Calculated properties

We ran r2SCAN+rVV10 on lone rhodium adatom on suspended monolayer graphene with a subnanometre one-ring pore (six C atoms removed) whose 6 edge atoms are each capped by one fluorine atom (remark: not checked against measurements; a trap on the path costs more to leave) and found that its trans-sheet penetration energy barrier measured from the as-landed position is 1.58 eV.
When single In atom on suspended single-layer InSe with one V_Se in the top face is calculated with HSE06+rVV10 on r2SCAN+rVV10 geometries (remark: not checked against measurements), the permeation barrier through the sheet from the upper side, relative to the adsorption site where the atom lands is 1.47 eV and the Ea for penetration of the sheet from below, from the landing site is 1.52 eV.
When single Sr atom on defective monolayer h-BN (divacancy, free-standing) is calculated with HSE06+rVV10 on r2SCAN+rVV10 geometries (remark: not checked against measurements; leaving the opening costs more), the trans-sheet penetration energy barrier measured from the as-landed position is 3.72 eV.
We ran rev-vdW-DF2 on Li single atom + V_S(top) + V_S(bottom), same column, in free-standing 1H-NbS2 monolayer (remark: not checked against measurements) and found that its trans-sheet penetration energy barrier measured from the as-landed position is 2.80 eV.
We ran HSE06+rVV10 on r2SCAN+rVV10 geometries on one Mo atom on free-standing pristine monolayer 1H-WSe2, at 6% biaxial tension (remark: not checked against measurements; may not be converged; a trap on the path costs more to leave) and found that its trans-sheet penetration energy barrier measured from the as-landed position is 0.23 eV.
When an isolated Ru atom on suspended graphene with a 555-777 reconstructed double vacancy is calculated with RPBE on r2SCAN+rVV10 geometries (remark: not checked against measurements), the trans-sheet penetration energy barrier measured from the as-landed position is 3.31 eV.
When V adatom on free-standing 1H-WS2 monolayer with a W monovacancy is calculated with RPBE on r2SCAN+rVV10 geometries (remark: not checked against measurements; a trap on the path costs more to leave; leaving the opening costs more; this method shows no barrier at that structure), the trans-sheet penetration energy barrier measured from the as-landed position is -0.02 eV.
We ran r2SCAN+rVV10 on rev-vdW-DF2 geometries on one Y atom on free-standing monolayer 1H-NbS2 with two S vacancies, one in each face and as close as they can be (remark: not checked against measurements; noisy, as this method makes the sheet falsely magnetic) and found that its trans-sheet penetration energy barrier measured from the as-landed position is 2.11 eV.
We ran HSE06+rVV10 on r2SCAN+rVV10 geometries on lone lithium adatom on suspended monolayer graphene with a subnanometre one-ring pore (six C atoms removed) whose 6 edge atoms are each capped by one hydrogen atom (remark: not checked against measurements) and found that its trans-sheet penetration energy barrier measured from the as-landed position is 1.29 eV.
When one Ru atom on free-standing monolayer 1H-TaS2 with one S vacancy in the upper face is calculated with RPBE on rev-vdW-DF2 geometries (remark: not checked against measurements; a trap on the path costs more to leave; from below, a trap on the path costs more to leave), the permeation barrier through the sheet from the upper side, relative to the adsorption site where the atom lands is 1.94 eV and the Ea for penetration of the sheet from below, from the landing site is 1.48 eV.
We ran HSE06+rVV10 on r2SCAN+rVV10 geometries on one Cu atom on free-standing monolayer InSe with one Se vacancy in the upper face (remark: not checked against measurements; a trap on the path costs more to leave; from below, a trap on the path costs more to leave; leaving the opening costs more) and found that its permeation barrier through the sheet from the upper side, relative to the adsorption site where the atom lands is 0.70 eV and its Ea for penetration of the sheet from below, from the landing site is 0.43 eV.
We ran RPBE-D3(0) on r2SCAN+rVV10 geometries on one N atom on free-standing pristine monolayer 1H-WS2 (remark: r2SCAN+rVV10 missed the one such barrier measured; bonds of the sheet break open; a trap on the path costs more to leave; the atom probably desorbs more easily than it passes; partly strain, at r2SCAN+rVV10's lattice constant) and found that its energy barrier from its landing spot through the sheet to the opposite side is 1.69 eV.